Simulation summary

Within r2SCAN+rVV10, SnNa5Sb4 in P4/m, #83 is found to have a width of the clear window above the lowest plasmon of 0.00 eV, a width of the hyperbolic range of photon energy of 2.25 eV, a chroma C* of 0.00, a lightness L* of 85, a redness a* of 0.00 and a yellowness b* of 0.00. Within r2SCAN+rVV10, BaHf2Se4 in P2/m is found to have a width of the clear window above the lowest plasmon of 0.11 eV, a width of the hyperbolic range of photon energy of 0.58 eV, a chroma C* of 11, a lightness L* of 52, a redness a* of -5 and a yellowness b* of -10. Within r2SCAN+rVV10, B1 YSe is found to have a width of the clear window above the lowest plasmon of 0.00 eV, a width of the hyperbolic range of photon energy of 0.00 eV, a chroma C* of 47, a lightness L* of 83, a redness a* of 2 and a yellowness b* of 47. Within r2SCAN+rVV10, NaSc4Se5 in R-3m is found to have a width of the clear window above the lowest plasmon of 0.00 eV, a width of the hyperbolic range of photon energy of 0.27 eV, a chroma C* of 24, a lightness L* of 38, a redness a* of 11 and a yellowness b* of -22. Li4PtH4 in I4/m was studied in r2SCAN+rVV10, where its width of the clear window above the lowest plasmon equals 0.00 eV, its width of the hyperbolic range of photon energy equals 0.00 eV, its chroma C* equals 32, its lightness L* equals 65, its redness a* equals 21 and its yellowness b* equals 25. Within r²SCAN, ZnCuS4 in P2_1/c, #14 is found to have a width of the clear window above the lowest plasmon of 0.70 eV, a width of the hyperbolic range of photon energy of 0.00 eV, a chroma C* of 11, a lightness L* of 54, a redness a* of -6 and a yellowness b* of -10. Within r²SCAN, CsBrF in P4/mmm is found to have a width of the clear window above the lowest plasmon of 4.44 eV, a width of the hyperbolic range of photon energy of 3.29 eV, a chroma C* of 1, a lightness L* of 66, a redness a* of 0.00 and a yellowness b* of 1. Within r2SCAN+rVV10, PdSrP in P6_3/mmc, #194 is found to have a width of the clear window above the lowest plasmon of 0.00 eV, a width of the hyperbolic range of photon energy of 0.47 eV, a chroma C* of 7, a lightness L* of 76, a redness a* of 2 and a yellowness b* of 7. HfZrSiI2 in P3m1 was studied in r2SCAN+rVV10, where its width of the clear window above the lowest plasmon equals 0.00 eV, its width of the hyperbolic range of photon energy equals 1.16 eV, its chroma C* equals 6, its lightness L* equals 58, its redness a* equals -6 and its yellowness b* equals 0.00. Within r²SCAN, IrI2F2 in Cmmm, #65 is found to have a width of the clear window above the lowest plasmon of 0.28 eV, a width of the hyperbolic range of photon energy of 0.93 eV, a chroma C* of 8, a lightness L* of 66, a redness a* of -7 and a yellowness b* of 4. Pd2MgLi3Ge2 in I-42d, #122 was studied in r²SCAN, where its width of the clear window above the lowest plasmon equals 0.00 eV, its width of the hyperbolic range of photon energy equals 0.00 eV, its chroma C* equals 72, its lightness L* equals 85, its redness a* equals 3 and its yellowness b* equals 72. HfScN2 in Fd-3m, #227 was studied in r²SCAN, where its width of the clear window above the lowest plasmon equals 0.48 eV, its width of the hyperbolic range of photon energy equals 0.00 eV, its chroma C* equals 99, its lightness L* equals 90, its redness a* equals -8 and its yellowness b* equals 99.